Task: estimate the r2SCAN result for Mn₆Ge₂B in No. 225.
Answer: formation energy -0.1 eV/atom

Task: estimate the r2SCAN result for FeCoPd₁₀ in No. 156.
Answer: largest atomic moment 3.60 μB, magnetisation 0.61 T, size of the spin polarisation at Fermi level 73 % and lead of parallel spins over the best other order 54 meV per magnetic atom

Task: estimate the r²SCAN+rVV10 result for barium ozonide (BaO₆) in No. 12.
Answer: largest atomic moment 0.26 μB, magnetisation 0.00 T and lead of parallel spins over the best other order -21 meV per magnetic atom

Q: What does DD-RSH-CAM with spin-orbit coupling give for β-germanium diselenide in No. 14?
A: The calculated excess of the least direct gap over the band gap by DD-RSH-CAM is 0.00 eV.

Q: What does r2SCAN give for the (0001) surface of Sn4SbTe2 in R-3m?
A: The surface energy is 0.1 J/m2.

Task: estimate the LDA result for the (001) surface of La2Pt5B2 in P4/mmm.
Answer: surface energy 0.8 J/m2

Task: estimate the r2SCAN result for CsTa₂₆Nb₄S₄ in No. 123.
Answer: bulk modulus 111 GPa

Task: estimate the r2SCAN result for HfOsIrAl in No. 216.
Answer: formation energy -0.9 eV/atom

Q: What does r2SCAN give for TiVO₃ in No. 148?
A: The bulk modulus is 205 GPa.

Task: estimate the r²SCAN+rVV10 result for CsTi16Sb18 in Pmm2 (no spin).
Answer: volume 25 Å³/atom

Q: What does r²SCAN+rVV10 give for lithium tetrabromopalladate(II) (Li₂PdBr₄) in No. 64?
A: The formation energy is -1.2 eV/atom.

Q: What does r2SCAN give for LiNb₅O₈ in No. 14?
A: The formation energy is -2.5 eV/atom.

Task: estimate the HSE06 result for Ge2S3 in Pnma.
Answer: calculated least direct gap 1.11 eV and calculated band gap with spin-orbit coupling 0.99 eV

Task: estimate the G0W0 with spin-orbit coupling result for Pb2YSbO6 in R3.
Answer: calculated band gap 4.2 eV

Task: estimate the r2SCAN result for BaZn₃(NH₂)₃ClF₄ in No. 1.
Answer: formation energy -1.4 eV/atom

Q: What does r2SCAN give for Ba₄Ti₆HO₁₃ in No. 139?
A: The shear modulus is 79 GPa and the Young's modulus is 201 GPa.

Task: estimate the r²SCAN+rVV10 result for Na₂CdSnSe₄ in No. 82.
Answer: bulk modulus 23 GPa

Q: What does r²SCAN+rVV10 give for Rb3Ho2I9 in P63/m (remark: 4f moments left out)?
A: The net magnetic moment is 0.0 μB/atom.

Task: estimate the r2SCAN result for a (111)-oriented Hf₉Ta₇N₂₄ surface in No. 3.
Answer: surface energy 1.4 J/m2

Q: What does r2SCAN give for a (0001)-oriented Be₄ScTe₆ surface in No. 164?
A: The surface energy is 0.2 J/m2.

Task: estimate the r²SCAN+rVV10 result for Cs12Ag5CuGeTa5Te5S19 in P1.
Answer: bulk modulus 17 GPa

Q: What does HSE06 give for Th₃GeSi₄ in No. 38?
A: The net magnetic moment is 0.0 μB/atom.

Task: estimate the r²SCAN+rVV10, against HSE06's band edges result for a H interstitial defect (Hᵢ) in In₂AlAs₃ in No. 9.
Answer: defect's deepest level, from the nearer band edge 0.45 eV, defect's donor level, below the conduction-band bottom 0.45 eV, defect's acceptor level, above the valence-band top 0.78 eV and formation energy of interstitial H⁺ at the valence-band top 1.15 eV

Task: estimate the r2SCAN result for a (411)-oriented Zr₄As₃ surface in No. 220.
Answer: surface energy 1.4 J/m2

Q: What does r2SCAN give for CsZnScSe₂S in No. 63?
A: The volume is 27 Å³/atom.

Task: estimate the r²SCAN+U result for lanthanum vanadate (LaVO₄) in No. 88.
Answer: net magnetic moment 0.0 μB/atom

Task: estimate the HSE06 result for Ag₂HfSi₃O₉ in No. 176.
Answer: calculated least direct gap 4.31 eV, calculated band gap with spin-orbit coupling 4.16 eV, density 5.27 g/cm³ and energy above competing phases 29 meV/atom

Q: What does r²SCAN+U give for Ni(HCO₃)₂ in No. 61 (remark: the magnetic order is undecided)?
A: The largest atomic moment is 1.73 μB, the magnetisation is 0.22 T and the lead of parallel spins over the best other order is 1 meV per magnetic atom.

Task: estimate the r2SCAN result for KHf₃Ti₆Sn₂Bi₃ in No. 12.
Answer: density 8.27 g/cm³, energy above competing phases 14 meV/atom, cohesive energy 4.43 eV/atom and states at Fermi level 0.66 per eV per atom

Q: What does r2SCAN give for Co2Pt5Cu2 in P-3m1?
A: The shear modulus is 91 GPa and the Young's modulus is 242 GPa.

Q: What does r2SCAN give for Sc₂Nb₃Si₄ in No. 62?
A: The density is 5.28 g/cm³, the energy above competing phases is -81 meV/atom, the cohesive energy is 5.98 eV/atom and the states at Fermi level is 0.33 per eV per atom.

Q: What does DD-RSH-CAM give for CsBe₂Al₂SbTe₄ in No. 113?
A: The calculated band gap by DD-RSH-CAM is 2.25 eV.